Compound	Space group	System	Functional	Remark	Fermi-contact hyperfine coupling a for silicon-29 [MHz]	²⁹Si dipolar hyperfine coupling T (A∥ = a_iso + 2T) [MHz]
4H-SiC	P63mc	Si on C's site next to interstitial F, 4H polytype, charge 0, spin 1/2, on the hexagonal site of C, about Cs symmetry, nucleus: Si with 1 F at 1.90 Å and 4 Si at 2.18 to 2.24 Å, part of the defect and with the most spin	r²SCAN on HSE06 geometries	this charge is never the stable one; the isotropic part lacks core polarization	-41.8	-31.8
diamond cubic Si	Fd-3m	nearest-neighbor In_Si–Au_Si pair, charge -1, spin 1/2, about Cs symmetry, nucleus: Si with 3 Si at 2.32 to 2.35 Å and 1 Au at 2.35 Å, 4.13 Å from the atom with the most spin	HSE	rough, as it's sensitive to the k-mesh; the isotropic part lacks core polarization	25.1	1.15
beta-Si3N4	P63/m	B on Si's site next to Mg on Si's site, charge -2, spin 1/2, about Cs symmetry, nucleus: Si with 4 N at 1.72 to 1.74 Å, 1.74 Å from the atom with the most spin	PBEsol on HSE06 geometries	the isotropic part lacks core polarization	24.1	-0.99